We ran PBEsol on a Cu_Y (q = 0) center in CuGe2Mg3Y3 (P-62m, #189) (periodic cell with 27 atoms) and found that its density of states N(E) averaged over approximately EF ± 0.4 eV is 0.359 states/eV per atom.
When CsIn2KPb2 (P4mm, #99) is calculated with r2SCAN+SOC (remark: doubtful), the density of states N(E) averaged over approximately EF ± 0.4 eV is 0.214 states/eV per atom.
We ran rVV10 on Hf2S4Te2Zr (P3m1, #156) and found that its density of states N(E) averaged over approximately EF ± 0.4 eV is 0.257 states/eV per atom.
When AlAu4Sn3Sr2 (P-4m2, #115) is calculated with r²SCAN, the density of states N(E) averaged over approximately EF ± 0.4 eV is 0.362 states/eV per atom.
We ran r²SCAN on TaMoAs4 (Cm) and found that its density of states N(E) averaged over approximately EF ± 0.4 eV is 0.424 states/eV per atom.
When ordered Sn0.375Si0.125Ge0.5 (Amm2, #38) is calculated with LAK, the density of states N(E) averaged over approximately EF ± 0.4 eV is 0.050 states/eV per atom.
When a Bi_Sn center in Cr3Si-type Mo3Sn (site fraction 1/8) is calculated with OFR2, the density of states N(E) averaged over approximately EF ± 0.4 eV is 0.596 states/eV per atom.
When a V_Te (q = 0) center (next to 1 Mn and 2 Ti) in a sheet of MnTe6Ti2 (periodic cell with 27 atoms) is calculated with HLE17, the density of states N(E) averaged over approximately EF ± 0.4 eV is 0.414 states/eV per atom, the spin polarization ratio near the Fermi energy is 59.37 %, the net μ_spin per cell is 12.71 μB and the max. atomic spin moment ms is 3.880 μB.
We ran rMS-RPBEl on Al2CuPd (P4/mmm, #123) and found that its density of states N(E) averaged over approximately EF ± 0.4 eV is 0.206 states/eV per atom.
We ran PBEsol on a Hf_Mo center in A15 IrMo3 (site fraction 1/24) and found that its density of states N(E) averaged over approximately EF ± 0.4 eV is 1.071 states/eV per atom.
We ran HSE06 on a Zn_In (q = 0) center (site 1 of 3) in In4La2MgZn3 (P-4m2, #115) (periodic cell with 30 atoms) and found that its density of states N(E) averaged over approximately EF ± 0.4 eV is 0.295 states/eV per atom.
When AuGe2Zr (P4/nmm, #129) is calculated with HSE12s, the density of states N(E) averaged over approximately EF ± 0.4 eV is 0.363 states/eV per atom.